{"formula": "Sr1.75Ca0.25SiO4", "sg": "P2_1/c, No. 14", "case": "random-alloy phase", "xc": "HSE06", "computed E_gap with SO coupling [eV]": 6.33, "computed bandgap bowing coefficient b [eV]": 0.68}
{"formula": "10H-SiC", "sg": "P3m1", "case": "B on C's site, site 1a at 0 0 0.48", "xc": "r²SCAN with HSE06 band edges", "number of unpaired electrons (q = +1)": 0.00, "number of unpaired electrons (q = 0)": 1, "number of unpaired electrons (q = -1)": 0.00}
{"formula": "Sr2MnMoO6", "sg": "P21/c", "case": "(010) surface, ending in O over O, from the bulk band edges", "xc": "HSE06", "VBM depth below vacuum [eV]": 5.73}
{"formula": "monoclinic Y7ScO12", "sg": "C2/c, No. 15", "case": "neutral missing O atom (v_{O}), 8f position, fractional coordinates 0.13, 0.36, 0.03, oxygen-rich environment", "xc": "r²SCAN", "ΔEf without atomic relaxation [eV]": 7.05, "change in total magnetic moment [Bohr magnetons]": 0.0}
{"formula": "monoclinic ScVO2(SeO3)2", "sg": "P2_1/c, No. 14", "case": "Mg substitutional on Sc (Mg_{Sc})", "xc": "r²SCAN with HSE06 band edges", "remark": "further charges may be stable", "number of unpaired electrons (q = 0)": 1, "number of unpaired electrons (q = -1)": 0.00}
{"formula": "DyCuAs2", "sg": "P4/nmm", "xc": "r²SCAN", "formation energy [eV per atom]": -0.95}
{"formula": "rhombohedral CsSbF6", "sg": "R-3, No. 148", "case": "interstitial F (F_{i})", "xc": "HSE06", "(+/0) donor level above the valence band [eV]": 1.32, "(+/0) donor level below the conduction band [eV]": 6.53, "(0/−) acceptor level above the valence band [eV]": 3.30, "(0/−) acceptor level below the conduction band [eV]": 4.55}
{"formula": "monoclinic La2MgTiO6", "sg": "P2_1/c, No. 14", "case": "Li substitutional on Mg (Li_{Mg}), in the growth limit that most favours this defect", "xc": "r²SCAN with HSE06 band edges", "remark": "further charges may be stable", "defect formation energy at the valence band maximum (q = -1) [eV]": 2.09}
{"formula": "InP", "case": "K substitutional on In (K_{In})", "xc": "DD-RSH-CAM", "remark": "further charges may be stable", "(0/−) acceptor level above the valence band [eV]": 0.96, "(0/−) acceptor level below the conduction band [eV]": 0.50, "(−/2−) double acceptor level above the valence band [eV]": 1.07, "(−/2−) double acceptor level below the conduction band [eV]": 0.39}
{"formula": "tetragonal Mg2HgCdSe4 (110) surface", "sg": "I-42m, No. 121", "case": "terminated by Mg2Se2 over HgCdSe2, from the bulk band edges", "xc": "HSE06", "VBM depth below vacuum [eV]": 6.27}
{"formula": "tetragonal Ba2OTe (101) surface", "sg": "P4/nmm, No. 129", "case": "terminated by Te over Ba, from the bulk band edges", "xc": "r²SCAN+rVV10", "VBM depth below vacuum [eV]": 5.30}
{"formula": "triclinic C9H4ClErN2O8", "sg": "P-1, No. 2", "xc": "HSE06", "remark": "4f levels left out", "computed single-layer band gap [eV]": 4.45}